DFT results

gas-phase dissociative ionization e⁻ + GaMe(NiPr2) → GaMe⁺ + NiPr2 + 2 e⁻ / B2GP-PLYP-D3(BJ)//ωB97X-D3(BJ) (remark: not checked against measurements) / thermochemical onset at 0 K 9.36 eV
loss of I⁻ from CFI on gas-phase electron attachment to leave neutral CF / ωB97M-V//ωB97X-D3(BJ) (remark: not checked against measurements) / thermochemical onset at 0 K -1.07 eV
NH₂⁻ formation from MoF(NH₂) by gas-phase DEA with loss of neutral MoF / r2SCAN-D4//ωB97X-D3(BJ) (remark: not checked against measurements) / thermochemical onset at 0 K 2.84 eV
dissociative (e,2e) reaction of gas-phase GeCl₃(OCH₂CF₃) leading to neutral GeCl₂(OCH₂CF₃) and the Cl⁺ ion / PBE0-D3(BJ)//ωB97X-D3(BJ) (remark: not checked against measurements) / thermochemical onset at 0 K 16.71 eV
gas-phase dissociative ionization e⁻ + GaMe2(OPh) → GaMe2⁺ + OPh + 2 e⁻ / B2GP-PLYP-D3(BJ)//ωB97X-D3(BJ) (remark: not checked against measurements; spin-contaminated) / thermochemical onset at 0 K 9.60 eV
gas-phase dissociative ionization e⁻ + c-C4H7F → C4H6F (SMILES F[C]1CCC1) + H⁺ + 2 e⁻, parent molecule: fluorocyclobutane / r2SCAN-D4//ωB97X-D3(BJ) / thermochemical onset at 0 K 17.57 eV
dissociative electron attachment to gas-phase CoF(NH₂) yielding Co(NH₂)⁻ + F / ωB97M-V//ωB97X-D3(BJ) (remark: not checked against measurements) / thermochemical onset at 0 K 4.47 eV
gas-phase dissociative electron attachment e⁻ + AlMeEt → AlEt + CH3⁻ / PBE0-D3(BJ)//ωB97X-D3(BJ) (remark: not checked against measurements) / thermochemical onset at 0 K 2.09 eV
the gas-phase dissociative ionization e⁻ + MnF → Mn + F⁺ + 2 e⁻ / PBE0-D3(BJ)//ωB97X-D3(BJ) (remark: not checked against measurements) / thermochemical onset at 0 K 22.17 eV
gas-phase dissociative ionization e⁻ + Ta(NtBu)Cl → TaCl + NtBu⁺ (rearranged) + 2 e⁻ / r2SCAN-D4//ωB97X-D3(BJ) (remark: not checked against measurements; includes a large, rough spin-orbit shift; a ground state's spin is unsure) / thermochemical onset at 0 K 12.00 eV
gas-phase EI fragmentation HfH₃ + e⁻ → [HfH₂]⁺ + H + 2e⁻ / B2GP-PLYP-D3(BJ)//ωB97X-D3(BJ) (remark: not checked against measurements) / thermochemical onset at 0 K 10.12 eV
gas-phase dissociative ionization e⁻ + AlCl2(OPh) → AlCl(OPh)⁺ + Cl + 2 e⁻ / r2SCAN-D4//ωB97X-D3(BJ) (remark: not checked against measurements) / thermochemical onset at 0 K 12.49 eV
gas-phase dissociative ionization e⁻ + SeH(NEtMe) → SeH⁺ + NEtMe + 2 e⁻ / PBE0-D3(BJ)//ωB97X-D3(BJ) (remark: not checked against measurements) / thermochemical onset at 0 K 11.71 eV
dissociative electron attachment to gas-phase YH₂(NH₂) yielding YH(NH₂)⁻ + H / PBE0-D3(BJ)//ωB97X-D3(BJ) (remark: not checked against measurements) / thermochemical onset at 0 K 2.21 eV
the gas-phase ion-pair formation e⁻ + Me2NNH2 → NMe2⁺ + NH2⁻ + e⁻, parent molecule: 1,1-dimethylhydrazine / PBE0-D3(BJ)//ωB97X-D3(BJ) (remark: not checked against measurements; a ground state's spin is unsure; the ion is taken intact, though it has a lower isomer) / thermochemical onset at 0 K 10.63 eV
gas-phase dissociative electron attachment e⁻ + AlBr3(thf) → AlBr2(thf)⁻ + Br, thf: tetrahydrofuran / ωB97M-V//ωB97X-D3(BJ) (remark: not checked against measurements) / thermochemical onset at 0 K 2.91 eV
dissociative electron attachment to gas-phase GeH₃(NCO) yielding GeH₂(NCO)⁻ + H / ωB97M-V//ωB97X-D3(BJ) (remark: not checked against measurements) / thermochemical onset at 0 K 1.07 eV
gas-phase electron-impact dissociative ionization e + IrCl(OH) → IrCl⁺ + OH + 2e / CCSD(T)//ωB97X-D3(BJ) (remark: not checked against measurements) / thermochemical onset at 0 K 12.89 eV
gas-phase EI fragmentation InH₂(NiPr₂) + e⁻ → [InH(NiPr₂)]⁺ + H + 2e⁻ / r2SCAN-D4//ωB97X-D3(BJ) (remark: not checked against measurements) / thermochemical onset at 0 K 8.76 eV
the gas-phase dissociative electron attachment e⁻ + CHClBr → CClBr⁻ + H / B2GP-PLYP-D3(BJ)//ωB97X-D3(BJ) (remark: not checked against measurements) / thermochemical onset at 0 K 1.92 eV
CF₃⁻ formation from CF₃SF₅ by gas-phase DEA with loss of neutral SF₅, parent molecule: trifluoromethylsulfur pentafluoride / r2SCAN-D4//ωB97X-D3(BJ) (remark: not checked against measurements) / thermochemical onset at 0 K 0.95 eV
electron-impact ion-pair formation from gas-phase CrOCl₃ giving CrCl₃⁺ and O⁻ / ωB97M-V//ωB97X-D3(BJ) (remark: not checked against measurements; unsure, as CCSD(T) disagrees) / thermochemical onset at 0 K 12.52 eV
dissociative electron attachment to gas-phase GeBrI yielding GeI⁻ + Br / ωB97M-V//ωB97X-D3(BJ) (remark: not checked against measurements) / thermochemical onset at 0 K 1.81 eV
the gas-phase ion-pair formation e⁻ + SiF3(OCH2CF3) → SiF2(OCH2CF3)⁺ (rearranged) + F⁻ + e⁻ / PBE0-D3(BJ)//ωB97X-D3(BJ) (remark: not checked against measurements) / thermochemical onset at 0 K 10.16 eV